First-principles data

r2SCAN gives a dilute Cu impurity in tau-boride Co21U2B6 (remark: it replaces Co) a solution energy E_sol at solute saturation of 0.06 eV and a solute-induced volume change of 0.5 Å³ per solute atom. r2SCAN gives a dilute O_C center in AlNb4C3 MAX phase a solution energy E_sol at solute saturation of 1.73 eV and a solute-induced volume change of 1.3 Å³ per solute atom. r2SCAN gives a dilute Bi impurity in epsilon-SnCu3 in Pmmn (remark: it replaces Sn) a solution energy E_sol at solute saturation of 0.89 eV and a solute-induced volume change of 6.7 Å³ per solute atom. r2SCAN predicts that a dilute Sc solute on W's site in δ-WN in P-6m2 has a solution energy E_sol at solute saturation of -1.52 eV and a solute-induced volume change of 0.9 Å³ per solute atom. r2SCAN predicts that a dilute Ir solute in Pt2Si in I4/mmm (remark: it replaces Pt) has a solution energy E_sol at solute saturation of -0.07 eV and a solute-induced volume change of -1.4 Å³ per solute atom. r2SCAN predicts that dilute vanadium incorporated on the Co sublattice in tetragonal Co2B in I4/mcm has a solution energy E_sol at solute saturation of 0.86 eV, a solute-induced volume change of 2.3 Å³ per solute atom and a solute magnetic moment of 0.3 μB. r2SCAN gives a dilute Si impurity in cubic IrBaP in P213 (remark: it replaces P) a solution energy E_sol at solute saturation of 0.32 eV and a solute-induced volume change of 4.2 Å³ per solute atom. r2SCAN predicts that a dilute Ir impurity in rutile RuO2 (remark: it replaces Ru) has a solution energy E_sol at solute saturation of 0.02 eV, a solute-induced volume change of 0.4 Å³ per solute atom and a solute magnetic moment of 0.3 μB. r2SCAN gives a dilute P impurity in orthorhombic PtZrGe in Pnma (remark: it replaces Ge) a solution energy E_sol at solute saturation of 0.29 eV and a solute-induced volume change of -3.6 Å³ per solute atom. r2SCAN gives a dilute S impurity in cubic Al2Ta3C in P4132 (remark: it replaces C) a solution energy E_sol at solute saturation of 1.07 eV and a solute-induced volume change of 12.0 Å³ per solute atom. r2SCAN predicts that a dilute Cu impurity in cubic Re3As7 in Im-3m (remark: it replaces As) has a solution energy E_sol at solute saturation of -1.08 eV and a solute-induced volume change of -8.0 Å³ per solute atom. r2SCAN predicts that a dilute O_N center in tetragonal Mo2N has a solution energy E_sol at solute saturation of 1.28 eV and a solute-induced volume change of 0.9 Å³ per solute atom.